Simulation summary

tin arsenide (SnAs2) [Pa-3, no. 205]
functional: r2SCAN+rVV10
magnetization M: 0.00 μB per atom

BiGaSe3 [Ama2]
functional: HSE06+D3
magnetization M: 0.00 μB per atom

C6O3N6 [P2_1/c, no. 14]
functional: r2SCAN+rVV10
magnetization M: 0.00 μB per atom

intermetallic YPdZn [Pnma, no. 62]
functional: r2SCAN+rVV10
magnetization M: 0.00 μB per atom

Ca47MoSn16O16 [I4/mmm]
functional: r²SCAN
magnetization M: 0.00 μB per atom

lead hafnium tin telluride (Pb7HfSn8Te16) [P1, no. 1]
functional: r2SCANh
magnetization M: 0.00 μB per atom

intermetallic CoRu3Sn [Cm, no. 8]
functional: r²SCAN
remark: the magnetic order is undecided
magnetization M: 0.00 μB per atom

wurtsalt ZnZrN2 [P3m1]
functional: r²SCAN
magnetization M: 0.00 μB per atom